Calculated properties

Formula  Symmetry  System  Method  Remark  Result
orthorhombic ordered Ge0.3Si0.7  No. 44  -  optB86b-vdW  -  hole eff. mass (directional harmonic avg.) 0.177 m0
tetragonal PbBr2  No. 136  -  r2SCAN  -  hole eff. mass (directional harmonic avg.) 0.953 m0
SnPtS2Se2  -  atomically thin sheet, biaxially strained in plane by -1.2%  PBE  -  hole eff. mass (directional harmonic avg.) 0.398 m0; strain energy per atom 3.542 meV atom⁻¹; average in-plane stress (tensile positive) -1.121 N/m
monoclinic InGaO3  No. 8  uniaxial strain ∥ [010]: +2%  LDA  doubtful  hole eff. mass (directional harmonic avg.) 0.693 m0
cubic YLuO3  No. 221  -  r2SCAN  -  hole eff. mass (directional harmonic avg.) 0.859 m0
hexagonal ordered W0.25Mo0.75S2  No. 187  biaxial ε_∥ = +2%, (0001) plane  PBE+D3(BJ)  -  hole eff. mass (directional harmonic avg.) 0.636 m0; strain energy per atom 11.53 meV atom⁻¹; average in-plane stress (tensile positive) 5.369 GPa
orthorhombic Sn2GeSiO8  No. 35  biaxial ε_∥ = +2%, (001) plane  PBE  -  hole eff. mass (directional harmonic avg.) 1.640 m0; strain energy per atom 6.877 meV atom⁻¹; average in-plane stress (tensile positive) 5.253 GPa
orthorhombic TiSiO4  No. 65  -  LDA  -  hole eff. mass (directional harmonic avg.) 1.864 m0
orthorhombic LiGaBr4  No. 65  -  PBE+D3(BJ)  -  hole eff. mass (directional harmonic avg.) 1.087 m0
orthorhombic Sr2HfZrO6  No. 25  same cell size and shape as Sr2HfTiO6  PBEsol  doubtful  hole eff. mass (directional harmonic avg.) 1.273 m0
rhombohedral Ca2MgZn3O6  No. 146  biaxial ε_∥ = -3%, (0001) plane  PBEsol  -  hole eff. mass (directional harmonic avg.) 1.862 m0
trigonal ordered Cd0.75Zn0.25Se  No. 156  -  PBEsol  -  hole eff. mass (directional harmonic avg.) 0.145 m0